DFT results

compound, symmetry, system, functional, F–O distance in the lowest-energy configuration found [Å]
copper dialuminide (CuAl2), I4/mcm, "F-O interstitial pair, θ phase structure, 96-site supercell", r2SCAN, 2.94